Simulation summary

Pt₂Pd₄Si₃ in Amm2, #38 by PBEsol → a 3.553 Å, lattice parameter b 11.14 Å, c 6.411 Å
InGa₂AlO₆ in R3, #146, neutral vacancy on the indium sublattice (V_In), 40-atom simulation cell by PBE+D3(BJ) → net spin magnetization integrated over the cell 2.999 μ_B, max. atomic spin moment ms 0.410 μ_B
SnGeS4 in I41/a by r²SCAN+D3(BJ)-ATM → mean high-frequency relative permittivity 5.591, n∞ (orientational average) 2.365
(110) TiPtSi surface in F4̄3m, #216, 10.4 Å thick by HSEsol → electron affinity χ 3.98 eV
InPN₂ in P3m1, #156, nanosheet, 4L by LDA (remark: doubtful) → E_vac − EF 4.48 eV
(010) SnSiO₄ surface in Cmmm, #65, 12.9 Å thick by PBEsol → ionization potential 7.33 eV
(112̄0) CaGaGeH surface in P3m1, #156, 4.2 Å thick by PBE0@PBE → electron affinity χ 2.81 eV
Al₂WMo₃ in P2/m, #10 by PBEsol → volume 15.2 A^3/atom
SnGe₃SSe₃ in Pm, #6, neutral antisite tin on the selenium sublattice (Sn_Se) (next to 3 Ge), relative to the pure elements, supercell of 32 atoms by r²SCAN+rVV10 (remark: doubtful: it includes the strain energy of another functional's geometry) → formation enthalpy 2.12 eV
(100) HfSnO₄ surface in Cmmm, #65, 10.2 Å thick by r2SCAN → calculated direct gap Eg,dir 1.774 eV
SnSi₅ in P3m1, #156 by PBE → min. optical phonon freq. at Γ (imag. as negative) 66.74 cm-1
HfZrTi₂O₈ in Imm2, #44, aluminum replacing titanium (Al_Ti) (site 2 of 2), Al doping level: 16.7% by r2SCAN → a 6.666 Å, lattice parameter b 6.663 Å, c 6.187 Å, mean distance between the dopant and its 6 nearest neighbours 1.951 Å, relative change in volume per atom -0.778 %
Si6C5Ge in Pmm2 by LDA → DOS within ~0.4 eV of EF 0.080 states/eV per atom
CrTiHfN₃ in Imm2, #44 by optB88-vdW → DOS within ~0.2 eV of EF 0.354 states/eV per atom, spin polarization near EF -21.61 %, max. atomic spin moment ms 2.272 μ_B
diamond cubic Si in Fd3̄m, #227 by WC → longitudinal sound velocity vl (polycrystalline) 8.742 km/s, transverse wave speed cT in a polycrystalline solid 5.180 km/s, Debye temperature from elastic constants 626.0 K; vs measured: longitudinal speed of sound 9050 m/s (average value), transverse speed of sound 5.84 km/s (approximate), Debye temperature 645 K (single crystal, 280 K)
NaLi2H3 in P-3m1, (10-10) surface, 10.5 Å film by LDA (remark: doubtful: it includes the strain energy of another functional's geometry) → surface energy γ 0.91 J/m²